{"formula": "SiCl2CH3 adsorbed on Si-terminated CoSi2(111)", "xc": "rev-vdW-DF2", "remark": "this method missed its lab check", "formation energy with CH₄(g), SiH₄(g), HCl(g) and H₂(g) as reference species [eV]": -2.48}
{"formula": "Al(N(CH3)2)(EtCp) adsorbed on Al/Ni-terminated NiAl(110)", "xc": "RPBE//rev-vdW-DF2", "remark": "the same calculation in rev-vdW-DF2 missed its lab check", "E_form using solid Al and CH₄, NH₃ and H₂ gases as references [eV]": 9.47}
{"formula": "TiBr₂(ads) on TiSi₂(021) (C49 structure, Si termination, a < c < b)", "xc": "rev-vdW-DF2", "remark": "this method missed its lab check", "energy of formation from Ti(s), HBr(g) and H₂(g) [eV]": -3.98}
{"formula": "near-interfacial V_O in an amorphous SiO₂/InGaZnO₄ bilayer, both layers amorphous", "case": "a-SiO₂ side, 3.0 Å from interface 2, site with 2 Si nearest neighbors, Fermi level at the valence band maximum of a-InGaZnO₄, O₂ molecule reference", "xc": "HISS", "remark": "one site in one model; not converged with the cell's size; not checked against measurements", "E^f (q = +2) [eV]": -3.44}
{"formula": "Al(CH3CH(CH2)CH3)3I adsorbed on Al-terminated θ-CuAl2(001)", "xc": "r²SCAN+rVV10//rev-vdW-DF2", "remark": "the same calculation in rev-vdW-DF2 missed its lab check", "E_form using solid Al and CH₄, HI and H₂ gases as references [eV]": 5.75}
{"formula": "Si2 adsorbed on Si-terminated tetragonal WSi2(112)", "xc": "rev-vdW-DF2", "remark": "this method missed its lab check; the surface itself rearranges", "formation energy w.r.t. SiH₄(g) + H₂(g) [eV]": -0.51}
{"formula": "CH₂CH adsorbate on Al₃Ta(110), Al-terminated", "xc": "rev-vdW-DF2", "remark": "this method missed its lab check", "formation energy w.r.t. CH₄(g) + H₂(g) [eV]": 2.21}
{"formula": "BC adsorbed on Al/Ir-terminated IrAl(110)", "xc": "RPBE//rev-vdW-DF2", "remark": "the same calculation in rev-vdW-DF2 missed its lab check", "formation energy referenced to gas-phase BH₃, CH₄ and H₂ [eV]": 1.81}